When monoclinic SnSi2O6 (C2, No. 5) is calculated with DFT-PBEsol, the cell volume per atom is 14.1 Å³ per atom.
When orthorhombic Hf3VO8 (hafnium vanadium oxide) (C222, No. 21) is calculated with PET-OMat-S (machine-learned potential), the cell volume per atom is 13.5 Å³ per atom.